crystal, case, method, remark, result
amorphous InGaZnO4 (cooled at 270 K/ps), "O atom (bonded to 1 In, 1 Ga and 1 Zn; to 1 In, 1 Ga and 2 Zn without the defect; 3.78 Å from the defect) at interstitial H (charge -1; as a hydroxyl; nearest metals Ga at 2.5 Å, Ga at 2.6 Å, Zn at 2.6 Å, Ga at 2.8 Å and Zn at 2.9 Å)", HSE06 on r²SCAN geometries, "such values missed their lab check; a learned potential made the glass; it may ionize in a larger cell; metals trap two of the electrons, and in HSE06 such forms are almost never as stable as charge +1", oxygen-17 quadrupolar coupling C_Q 3.71 MHz
amorphous oxide with a metal composition of In:Ga:Zn = 4:1:1, "In atom (bonded to 6 O at 2.13 to 2.41 Å), defect-free, melt-quenched sample 1", HSE06 on r²SCAN geometries, "such values missed their lab check, which had only other elements; a learned potential made the glass; the sign means little, as η is near 1", nuclear quadrupole interaction constant C_Q(¹¹⁵In) 153 MHz
"H2O adsorbed on Si(111), with one F on each top Si atom", "coverage 0.87 per nm², intact", r²SCAN+rVV10, an idealized termination, minimum non-bonding separation of adsorbate O from surface Si 3.01 Å; largest O-H bond length change upon adsorption 0.002 Å
a-SiO₂ (4.1 OH/nm²), "band of the C-H stretch of CH bonded to two C (5 modes per cell) at the reacting site after the step O-H* + SiPh(OMe)3 → O-SiPh(OMe)2* + MeOH, cell area 1.5 nm²", rev-vdW-DF2, "such values missed their lab check in r2SCAN+rVV10; one small patch, and a learned potential made the glass; the product may have lower forms", intensity-weighted ⟨ν̃_harm⟩ 3075 1/cm
HBr on clean anatase TiO₂(101), "undissociated, 0.86 molecules/nm²", r²SCAN+rVV10, "at best metastable, as a reacted form is lower in r2SCAN+rVV10", "min. d(Br–Ti), adsorbate Br to surface Ti 3.02 Å; largest Br-H bond length change upon adsorption 0.006 Å"
bare TiSi₂ (001) substrate (C54 phase), "N atom (bonded to 3 F, and to Ti of the surface) of intact adsorbed NF3, at a coverage of 0.64/nm²", PBEsol ΔSCF on r²SCAN+rVV10 geometries, "its lab check passed, but had no case like this; the thin slab distorts; the surface is metastable, as it has a lower form; at best metastable, as a reacted form is lower", Fermi-referenced N 1s XPS binding energy calibrated to a single measured peak 404.97 eV
elementary step cyclo[C(CH₂CH₃)(O)CHCCHCH]* + O* -> cyclo[C(CH₂CH₃)(O)CCCHCH]* + OH* on the Rh(211) surface, -, RPBE//rev-vdW-DF2, not checked against measurements, "reaction energy E_rxn, non-interacting separate adsorbates -0.33 eV"
amorphous HfO2 with 6.7 OH per nm², "reaction O-[C3H9Si]* + HfCp2Me2 → O-Hf(C5H5)2Me* + [C3H9Si]Me (HfCp2Me2 = bis(cyclopentadienyl)dimethylhafnium) at a full inhibitor layer of (dimethylamino)trimethylsilane (bound by SiMe3(NMe2) + H* → SiC3H9* + C2H7N; 2.5 per nm²), 1.19 nm² cell, gas at 10 Pa", transition-state theory on optB88-vdW//r²SCAN+rVV10, "not checked against measurements; from a constrained structure, not a true saddle; one patch of a glass that a learned potential made; with estimated vibrations", "log k (base 10, k in s⁻¹) for the surface reaction from the adsorbed state at 250 °C -24.7"
polar orthorhombic (Pca21) ZrO2 with Mg on 6.25% of the cation sites and compensating vacancies on 3.12% of the O sites, "stress-free, one quasi-random Zr30Mg2O62 cell, uniform polarization reversal through the tetragonal structure", HSE06 on r²SCAN+rVV10 geometries, -, computed energy band gap (at the transition state) 5.44 eV
germanium-I, "vanadium diffusing interstitially, path: the lowest for long-range travel, charge +1", r2SCAN, -, barrier height for migration 0.63 eV
"one Sb atom on free-standing monolayer 1H-MoS2 with two S vacancies, one in each face and as close as they can be", "where it lands, in a periodic sheet of 79 atoms", r²SCAN+rVV10, -, E_HOMO vs. vacuum level on the side with the atom -5.88 eV; ε_LUMO relative to E_vac on the atom's side -5.52 eV
the gas-phase protolysis HfCl4 + CH3OH → Hf(CH3O)Cl3 + HCl, -, PBE0-D3(BJ)//ωB97X-D3(BJ), the same calculation in ωB97M-V missed its lab check on activation energies; the saddle lies below the separated products, activation enthalpy at 298 K relative to the separated reactants on the singlet surface -4.2 kJ mol⁻¹
Cr on Mo's site beside O on S's site in free-standing monolayer 2H-MoS2, -, HSE06, -, favored charge state with the Fermi energy at the gap centre 0.00 e; highest accessible stable charge state q 0.00 e; minimum stable defect charge q_min -1 e
amorphous Si₃N₄ with surface densities of 4.3 NH₂ and 4.3 NH per nm², "reaction NH2* + MeSO3H → O3SMe* + NH3 (MeSO3H = methanesulfonic acid), at a gas pressure of 10 Pa, in a 1.16 nm² simulation cell", transition-state theory on rev-vdW-DF2//r²SCAN+rVV10, not checked against measurements; its edge-sharing tetrahedra may be unusually reactive; one patch of a glass that a learned potential made; the slab has a lower form, "Arrhenius activation energy of the gaseous product's desorption step, 250 °C 0.21 eV; lg(k_des/s⁻¹) for gaseous product desorption, T = 250 °C 12.5"
the gas-phase dissociation InH(OH)2 → In(OH)2 + H, -, PBE0-D3(BJ)//ωB97X-D3(BJ), not checked against measurements, 0 K bond dissociation energy 2.75 eV
a free-standing (001) film of 7 cation layers cut from tetragonal (P42/nmc) ZrO2, "indexed on a 3.6 × 3.6 × 5.2 Å cell, bare", LDA on r²SCAN+rVV10 geometries, not checked against measurements, "γ_surf (mean of both faces) 1.66 J/m2; relative energy ΔE referenced to monoclinic P21/c bulk 437.8 meV per cation; bulk energy difference ΔE, parent phase minus monoclinic (P21/c) phase 54.7 meV per cation; size of the vacuum-level shift from one face to the other 0.01 eV"
the transition state of the gas-phase reaction HN(CH3)2 + SiCl(OSiH3)3 → HCl + Si(OSiH3)3(N(CH3)2), "singlet path, step 1 of 2; second reactant: a molecular model of a chloride; surface modeled: silica", ωB97X-D3(BJ), -, imaginary frequency ν‡ (absolute value) 56 1/cm; Hirshfeld fragment charge (first reactant) 0.38 e
short-circuited Ru(0001)/Pca2_1-Hf₀.₅Zr₀.₅O₂(111)/Ru(0001) heterostructure, "6 cation planes thick, ordered alloy, hcp Ru strained to fit the film, abrupt single-domain model, polarization counted from cubic fluorite, with 1/4 O removed for each outermost cation at its top interface, polarized away from the top interface", LDA on r²SCAN+rVV10 geometries, the same calculation in HSE06 missed its lab check, conduction-band offset from the electrode Fermi level (P away from the interface) 1.36 eV; Φ_n (P pointing toward the interface) 1.69 eV; hole barrier height for polarization directed away from the interface 2.60 eV; p-type Schottky barrier with polarisation pointing towards the interface 2.27 eV
elementary step cyclo[CCH(O)CHCHCHCH]* + O* -> cyclo[CCCH(O)CHCHCH]* + OH* on the Ru(101̄1) surface, -, harmonic transition-state theory on rev-vdW-DF2, this method missed its lab check on barriers, "lg(k_f/s⁻¹) at 200 °C, site-normalised, unit coverages -2.6; lg(k_f/s⁻¹) at 300 °C, site-normalised, unit coverages 0.2; lg(k_f/s⁻¹) at 400 °C, site-normalised, unit coverages 2.1; common logarithm of the rate constant of the back reaction in s⁻¹ per site, at 300 °C and unit coverages 4.5"
gas-phase reaction Al(C2H5)2(EtCp) → Al(C2H5)2 + EtCp, -, r²SCAN+rVV10//PBE0-D3(BJ), not checked against measurements, molar reaction enthalpy at 298 K 315.6 kJ mol⁻¹
one Se atom on free-standing graphene with a six-atom hole (one ring), -, rev-vdW-DF2 on r²SCAN+rVV10 geometries, barely checked against measurements, "E_ads at the preferred site (vs. isolated atom, > 0 if bound) 7.09 eV"
the gas-phase reaction Ag(hfac)(C2H4) → Ag(hfac) + C2H4, hfac: hexafluoroacetylacetonato, PBE0-D3(BJ), not checked against measurements, "BDE at 298 K 119.1 kJ mol⁻¹; ΔS(298 K, 1 bar) for the reaction 159 J/(mol K)"
gas-phase reaction Al(CH3CH(CH2)CH3)2Cl → Al(CH3CH(CH2)CH3)(CH3)Cl + CH3CHCH2, -, ωB97M(2)//PBE0-D3(BJ), the same calculation in ωB97M-V missed its lab check on main-group barriers, "activation enthalpy ΔH‡ at 298 K, one step 155.1 kJ mol⁻¹"
"Si0.5Ge0.5(100)-(2×1), with one H on each dimer atom versus amorphous HfO2 with 6.7 OH per nm²", "initial uptake of tetrakis(dimethylamido)hafnium with no inhibitor, precursor gas at 10 Pa", transition-state theory on r²SCAN+rVV10 (no better than guessing on published processes), "this method missed its lab check on sticking probabilities; first steps on ideal surfaces, not a film's selectivity; one patch of a glass that a learned potential made; this approach missed its lab check on selectivity; uptake on H-terminated SiGe may be too low", log10 of the uptake rate on H-terminated SiGe over that on HfO2 (150 °C) -2.8; log10 of the uptake rate on H-terminated SiGe over that on HfO2 (250 °C) -3.5; log10 of the uptake rate on H-terminated SiGe over that on HfO2 (350 °C) -4.0